DFT results

DD-PBE0 on HSE06 geometries run on 4H-carborundum, fluorine interstitial adjacent to vanadium substituting for silicon, 4H polytype, charge -1, spin 1/2, on the hexagonal site of Si, about Cs symmetry, nucleus: Si with 4 C at 1.89 to 1.91 Å, 3.11 Å from the atom with the most spin, mean of 2 alike (remark: a mean over unlike nuclei or directions; the isotropic part lacks core polarization) finished: A_iso(²⁹Si) = -5.95 MHz, ²⁹Si anisotropic hyperfine parameter b (with A∥ = a + 2b) = -0.81 MHz